gas-phase dissociation AlMe(NEt2) → Al(NEt2) + CH3; PBE0-D3(BJ)//ωB97X-D3(BJ) (remark: not checked against measurements); bond dissociation energy at 0 K 1.74 eV
Ru(0001) surface with a 1/4 ML p(2×2) oxygen adlayer in hcp hollow sites, N atom (bonded to C and N, and to Ru of the surface) of intact adsorbed 1,2,4-triazole, adsorption density 0.99 nm⁻²; r2SCAN ΔSCF on r2SCAN+rVV10 geometries (remark: not checked against measurements); core-level N 1s binding-energy shift (relative to N bonded to C and N in gaseous triazole, after adding the adsorbate-free surface's work function) -0.51 eV; initial-state part of the N 1s shift (relative to N bonded to C and N in gaseous triazole, after adding the adsorbate-free surface's work function) 2.26 eV; final-state (screening) part of the N 1s shift (relative to N bonded to C and N in gaseous triazole, after adding the adsorbate-free surface's work function) -2.77 eV
GeH4 + HI → GeH3I + H2 (gas-phase protonolysis); ωB97M-V//ωB97X-D3(BJ) (remark: this method missed its lab check on activation energies); activation enthalpy at 298 K (from separated reactants, singlet path) 166.7 kJ/mol
In-Ga-Zn oxide (amorphous, 2:2:1 metal atomic ratio), Ga atom (bonded to 4 O; 3.98 Å from the defect) at interstitial H (charge -1; as H on metal; nearest metals In at 1.9 Å, In at 2.0 Å, Ga at 2.6 Å, Ga at 3.1 Å and In at 3.1 Å); r2SCAN (remark: such values missed their lab check; a learned potential made the glass; usually not the lowest form at this charge); quadrupole coupling C_Q of ⁷¹Ga -12.9 MHz; field-gradient asymmetry η 0.53